| Crystal | Symmetry | Theory | Volume-normalised absorption cross-section of a small spherical particle in water over 400–700 nm [μm²/μm³] | Volume-normalised absorption cross-section of a small spherical particle in water over 700–1350 nm [μm²/μm³] |
|---|---|---|---|---|
| Ca2Pt2In3Sn | Cm | r2SCAN | 17 | 6.3 |
| Sr2Au5Si3 | Ibam | r2SCAN | 26 | 5.2 |
| SrMg2Cu9 | P6_3/mmc | r2SCAN | 23 | 2.3 |
| Ba2AuZn3Ge4 | P-4m2 | r2SCAN | 15 | 7.9 |
| Mn3Al | Pmmm | r2SCAN | 14 | 3.7 |
| Nb2AuC | R3m | r2SCAN | 13 | 4.6 |
| Sc2Ga3Sn3 | Pmmm | r2SCAN | 11 | 2.9 |
| Ca2AgZn | P2_1/m | r2SCAN | 41 | 4.3 |
| YAg2Au4Al | R-3m | r2SCAN | 17 | 3.3 |
| TaPd4Pt4 | I4/mmm | r2SCAN | 10 | 3.9 |
| MgHfZn2 | P4/mmm | r2SCAN | 14 | 6.6 |
| Sr2Pt3Zn | P6_3/mmc | r2SCAN | 16 | 8.1 |
| Cr2BeB2 | P4/mbm | r2SCAN | 11 | 2.8 |
| Mg3Pt2Ge3 | Cmcm | r2SCAN | 16 | 6.1 |
| LaRu4P3 | P4/mmm | r2SCAN | 15 | 7.2 |
| Ca5Al2Sn5 | C2/m | r2SCAN | 14 | 4.7 |